With DFT (r2SCAN), we obtain for Li at the Zn position complexed with an interstitial H atom in InGaZnO4 (P2/m) (Ga and Zn ordered in rows, charge 0, C1 symmetry, atom: the defect's Li, with 1 H and 5 O as neighbours) a maximum eigenvalue of the atom's 3×3 on-site Hessian block (all other atoms frozen) of 7.25 eV/Å², an on-site force constant along the intermediate principal axis (all other atoms fixed) of 5.98 eV/Å² and a smallest eigenvalue of the on-site force-constant matrix with all other atoms held fixed of 1.81 eV/Å².